{"formula": "AlGa4PAs4", "sg": "Cm", "xc": "rSCAN", "electron band mass [mₑ]": 0.07}
{"formula": "orthorhombic CdHgBe3Se5", "sg": "Imm2", "xc": "DFT-PBE", "electron band mass [mₑ]": 0.14}
{"formula": "BaHgO2", "sg": "R-3m", "case": "+2.4% uniaxial strain along [1-100], other dimensions held", "xc": "DFT (LDA)", "electron band mass [mₑ]": 0.54}
{"formula": "rhombohedral MgZnSn2O6", "sg": "R3", "case": "-0.75% isotropic strain within the (0001) plane", "xc": "r2SCAN+D3(BJ)", "electron band mass [mₑ]": 0.27}